First-principles data

H2O* on hexagonal La2O3(0001) hydroxylated to 10.0 OH per nm², coverage 0.83 per nm², intact by r2SCAN+rVV10 (remark: one of several forms of this termination; the surface is metastable, as it has a lower form) -> shortest adsorbate–surface O–La distance 2.81 Å, closest H···O hydrogen-bonding contact from adsorbate O-H to the acceptor O 1.41 Å, largest-magnitude change in O-H bond length on adsorption (signed) 0.113 Å